hybrid DFT (HSE06) run on diamond cubic elemental silicon (#227), C_Si-Zn_Si pair, charge 0, spin 1, about C3v symmetry, nucleus: Si with 4 Si at 2.35 to 2.37 Å, 3.86 Å from the atom with the most spin, mean of 6 alike (remark: the isotropic part lacks core polarization) finished: isotropic HFCC of ²⁹Si = -7.00 MHz, anisotropic HF interaction constant b for ²⁹Si (defined by A∥ = a + 2b) = -2.54 MHz
DD-PBE0 on HSE06 geometries run on 4H-carborundum, As_Si-N_i pair, 4H polytype, charge +1, spin 1/2, on the quasi-cubic site of Si, about C1 symmetry, nucleus: Si with 4 C at 1.80 to 1.88 Å, 1.8 Å from the atom with the most spin (remark: the isotropic part lacks core polarization) finished: isotropic HFCC of ²⁹Si = 28.8 MHz, anisotropic HF interaction constant b for ²⁹Si (defined by A∥ = a + 2b) = 0.94 MHz
hybrid DFT (HSE06) run on α-quartz silicon(IV) oxide (#154), V_Si-Li_i pair, charge -2, spin 1/2, about C1 symmetry, nucleus: Si with 4 O at 1.61 to 1.62 Å, 4.21 Å from the atom with the most spin (remark: HSE06, which gave the structure, may spread the hole too far; the isotropic part lacks core polarization) finished: isotropic HFCC of ²⁹Si = -3.05 MHz, anisotropic HF interaction constant b for ²⁹Si (defined by A∥ = a + 2b) = -0.49 MHz
DD-PBE0 on HSE06 geometries run on zinc-blende SiGe (F-43m), interstitial C, an ordered alloy, charge -1, spin 1/2, about Cs symmetry, nucleus: Si with 1 C at 1.78 Å and 3 Ge at 2.37 to 2.51 Å, 2.79 Å from the atom with the most spin (remark: the isotropic part lacks core polarization) finished: isotropic HFCC of ²⁹Si = -46.6 MHz, anisotropic HF interaction constant b for ²⁹Si (defined by A∥ = a + 2b) = -0.65 MHz